[PBEsol] CrN2W (#8), titanium-for-tungsten substitution, 1 out of 8: substitution energy = -3.5 eV
[PET-OMat-S (machine-learned potential)] S4SnZr (#4), vanadium-for-zirconium substitution, 1 out of 4: substitution energy = 2.7 eV
[rVV10] As2Li2Th (#164), tellurium-for-arsenic substitution, 1 out of 18 (remark: doubtful: it includes the strain energy of another functional's geometry): substitution energy = 0.1 eV
[PBEsol] C4Nb3W (#166), molybdenum-for-tungsten substitution, 1 out of 4: substitution energy = -0.2 eV
[HSE06] ordered AlAs0.5Sb0.5 (#8), tin-for-antimony substitution (site 1 of 3), 1 out of 8: substitution energy = 0.7 eV
[SevenNet-l3i5 (machine-learned potential)] C5SiTa4Zr2 (#6), niobium-for-tantalum substitution (6-fold site), 1 out of 8: substitution energy = 0.1 eV
[HSE06] C2SiV (#156), bismuth-for-silicon substitution (site 2 of 3), 1 out of 12 (remark: doubtful: it includes the strain energy of another functional's geometry): substitution energy = 4.2 eV
[r²SCAN] GaSe, tellurium-for-selenium substitution (site 1 of 3) in a sheet, 1 out of 18: substitution energy = 0.5 eV